Task: estimate the HSE06 result for SnCd5S2Te4 [Cm, no. 8] (at the lattice parameters of SnGe5S2Te4).
Answer: DOS within ~0.4 eV of EF 0.091 states/eV per atom

Task: estimate the vdW-DF-cx result for TaZr3Ti2N6 [P-3m1, no. 164].
Answer: DOS within ~0.4 eV of EF 0.386 states/eV per atom

Task: estimate the HSE06 result for La3Tl2Ga [P-3m1, no. 164].
Answer: DOS within ~0.4 eV of EF 0.531 states/eV per atom

Task: estimate the MS1 result for TiCuAg [P63/mmc].
Answer: DOS within ~0.4 eV of EF 0.693 states/eV per atom and mixing energy relative to TiCu2 and TiAg2 in the P6/mmm structure 21.90 meV/atom